Computed values

Crystal; Functional; Remark; Result
Si: silicon with 2 C and 2 O added, structure b14e8a; DFT-r2SCAN; -; total energy change from the initial state -0.16 eV
niobium-doped WSe2 with a dopant concentration of 10^17.1 cm⁻³, annealed at 425 °C after growth at 600 °C, an anion share of 0.3 and a hydrogen partial pressure of 10^−3.5 bar; VASP (PBEsol); an upper limit; log10 of the compensating charge concentration in cm⁻³ 12